Computed values

We ran r2SCAN meta-GGA on Sc3ZrRh4 [R-3m] and found that its volume-normalized absorption cross section of a small nanosphere in water (400–700 nm) is 19 μm²/μm³ and its volume-normalized absorption cross section of a small nanosphere in water (700–1350 nm) is 7.2 μm²/μm³.
We ran r2SCAN meta-GGA on Co2ZnB [C2/m] (remark: metallic, and in good metals electrons carry most of the heat) and found that its bulk modulus divided by modulus of rigidity is 1.99, its longitudinal acoustic velocity is 6.25 km/s, its S-wave velocity V_S is 3.43 km/s, its average sound velocity is 3.82 km/s, its θ_D is 530 K and its κ_min is 1.6 W/m-K.